Simulation summary

Rb$_{2}$KTcO$_{4}$ (I-4) was studied in r²SCAN, where its energy offset between the first and second valence bands equals 2.25 eV.